Task: estimate the LDA result for S-site Cl (Cl(S)) in ordered MoS0.5Se1.5 in P-6m2, #187 (1 of 6 replaced) (remark: doubtful).
Answer: calculated max. energy gap near E_F 0.268 eV

Q: What does PBE+D3 give for SiGe2N4 (010) in P2_1/m, #11 (7.6 Å thin film)?
A: The ionization potential is 5.89 eV.

Task: estimate the PBE+D3(BJ) result for In3P2As (100) in I-4m2, #119 (8.5 Å thin film) (remark: doubtful: it includes the strain energy of another functional's geometry).
Answer: γ_surf 0.73 J m-2

Task: estimate the GGA-PBE result for the (100) surface of tin (Sn) in Imma, #74 (11.5 Å thin film).
Answer: avg. NN distance r_NN 3.026 angstrom, separation of the film's two opposite outermost atomic planes 8.413 angstrom and smallest interatomic separation 3.026 angstrom

Q: What does GGA-PBEsol give for the (10-10) surface of PbCdTe2 in R-3m (5.2 Å film) (remark: doubtful: it includes the strain energy of another functional's geometry)?
A: The γ_surf is 0.32 J m-2.

Task: estimate the GGA-PBEsol result for GaAlAsSb (11-20) in P3m1, #156 (6.3 Å thin film).
Answer: avg. NN distance r_NN 2.499 angstrom, separation of the film's two opposite outermost atomic planes 4.884 angstrom and smallest interatomic separation 2.429 angstrom

Q: What does GGA-PBE give for C-site N (N(C)) in Sc3PbC (scandium lead carbide) in P4/mmm, #123 (-1.5% biaxial strain in the (001) plane (indexed on the ordered cell), 25% N doping)?
A: The average DOS within approximately ±0.4 eV of the Fermi level is 0.523 states/eV per atom.

Measurements on bulk Cs2O (R-3m) find a band gap of 2.0 eV.
Q: What does GGA-PBE give for the (11-20) surface of cesium oxide (Cs2O) in R-3m, #166 (4.2 Å thin film)?
A: The calculated E_gap is 0.74 eV.